- aurivilliusite (Hg2OI), +1.6% [100] uniaxial strain, lateral dimensions fixed: LDA calculated bandgap 0.73 eV